DFT results

When the band of the symmetric Si-Cl stretch of Cl bonded to Si (mixed with the Ge-Si stretch of Si bonded to three Cl and Ge; one mode per cell) at the reacting site after the step SiCl2(g) + Cl* → SiCl3* (at a surface Ge atom next to Si) on chlorine-covered 2×1 silicon (001) surface (2.4 nm² surface cell) is calculated with r2SCAN+rVV10 (remark: the product may have lower forms), the mean length of the stretching bonds is 2.036 Å, the Cartesian force constant between the bond's two atoms (along the bond) is 15.2 eV/Å² and the share of the named motion in the band is 71 %.